Calculated properties

Within r²SCAN, AsLa₂N (Imma) is found to have an energy of formation of -1.44 eV per atom.
HfCo7 (P-6m2) was studied in PBEsol, where its volume equals 11.4 Å³ per atom.
Within PBEsol, GaLuO₃ (R3m) is found to have a hole mass (harmonic mean over directions) of 1.678 m_e.
F₁₀Ga₂GePb (C2) was studied in LDA (remark: doubtful), where its hole mass (harmonic mean over directions) equals 4.983 m_e.
Within TPSS, cubic BaFeO₃ (+1.2% uniaxial strain along [001]) is found to have a density of states within about 0.2 eV of the Fermi level of 0.232 states/eV per atom, a spin polarisation near the Fermi level of -14.85 % and a largest spin moment on one atom of 2.944 μB.
GaMn₄V₃ (R3̄m) was studied in r²SCAN (remark: doubtful), where its net moment equals 0.62 μB per atom.
Zr6C (P-31m) was studied in r²SCAN, where its density equals 6.238 g/cm³, its mean distance to the nearest neighbour equals 2.280 Å, its lattice constant a equals 5.716 Å, its lattice constant c equals 5.262 Å and its mean distance from the Zr site to its first shell of neighbours equals 2.280 Å.
Within HSE06, BaScSr₄ (Amm2) is found to have a volume of 50.7 Å³ per atom.
Within SG4, YBO2Se (Cmc21) is found to have a mean electron mass of 1.52 electron masses.
Within PBEsol, Ag₁₂SbSn₃ (Fmm2) is found to have an energy of formation of -0.04 eV per atom.
Al₅CoCu₂NiRu (Amm2) (-3.6% uniaxial strain along [001]) was studied in r²SCAN, where its calculated band gap equals 0.00 eV.
Ca2Al3Ga5 (C222) was studied in HSE06, where its density of states within about 0.2 eV of the Fermi level equals 0.202 states/eV per atom.